{"formula": "amorphous Al2O3 surface with an OH density of 7.2 nm⁻²", "case": "reaction O-H* + InCp → O-In* + CpH (InCp = (cyclopentadienyl)indium), 1.11 nm² supercell", "xc": "HSE06-D3(BJ)//r2SCAN+rVV10", "remark": "r2SCAN+rVV10 missed its lab check on barriers; one patch of a glass that a learned potential made; the slab has a lower form", "ETS − E(separated reactants) [eV]": -0.14}
{"formula": "bare (110) face of tungsten", "case": "reaction MoF6 → MoF5* + F* at a full inhibitor layer of 3-hexyne (bound by hexyne → C6H9* + ½ H2; 3.4 per nm²), less one molecule per cell,, 1.48 nm² supercell", "xc": "optB88-vdW//r2SCAN+rVV10", "remark": "not checked against measurements; an unconfirmed saddle", "ETS − E(separated reactants) [eV]": -2.80, "ΔE‡ (from the adsorbed state) [eV]": 0.15, "shift of the transition-state energy by the inhibitor, inhibited less uninhibited surface, each at its best site [eV]": -0.09}